Computed values

Within DFT-PBEsol, Sc4TaP4N in No. 71 (remark: doubtful: the cell and its end members may not have kept one structure) is found to have an energy of mixing from Sc4TaN5 and Sc4TaP5 in the Immm structure of 163.2 meV/atom.